Simulation summary

[DFT (r2SCAN)] amorphous In-Ga oxide (In:Ga = 2:1), O atom (bonded to 1 In and 2 Ga; 3.53 Å from the defect) at interstitial H (charge -1; as a hydroxyl; nearest metals Ga at 2.4 Å, In at 2.5 Å, Ga at 2.6 Å, In at 2.6 Å and In at 2.7 Å) (remark: such values missed their lab check; a learned potential made the glass; metals trap two of the electrons, and in HSE06 such forms are almost never as stable as charge +1): ¹⁷O quadrupole coupling constant (C_Q) = -3.59 MHz, EFG asymmetry parameter η = 0.51
[DD-PBE0] N-for-O substitution in amorphous In-Zn oxide with 1 In to every 2 Zn, at the oxygen site bound to zinc at 1.95 and 2.03 Å and to indium at 2.12 and 2.51 Å prior to defect formation (remark: a learned potential made the glass; not checked against measurements, and a related check on crystals missed; one site in one model): ΔE_rxn of O vacancy filling (½N₂ reference, charge 0 → -1, EF = EC, negative when favored) = 0.94 eV, ΔE_rxn of O vacancy filling (½N₂ reference, charge +2 → -1, EF = EC, negative when favored) = 0.66 eV
[TASK] V_O near the SiO₂/4H-SiC(11-20) interface, layer: amorphous SiO₂, distance from interface 2: 4.0 Å, bonded atoms: 2 Si (remark: one site in one model; one charge is only metastable; not converged with the cell's size; the same calculation in HSE06 missed its lab check): ε(+1/0) − E_VBM, 4H-SiC = -0.05 eV
[DFT-LDA] Pca2₁ ZrO₂ with 6.25% Al on cation sites, compensated by vacancies on 1.56% of O sites, unstressed, one Zr₃₀Al₂O₆₃ special quasi-random structure, single-domain, long axis labelled 1, positive 3 along the polarization relative to the fluorite parent phase (remark: not checked against measurements): piezoelectric strain constant d31 = -3.4 pm/V, piezoelectric strain constant d32 = -5.1 pm/V, piezoelectric strain constant d15 = -7.8 pm/V, piezoelectric strain constant d24 = 16.9 pm/V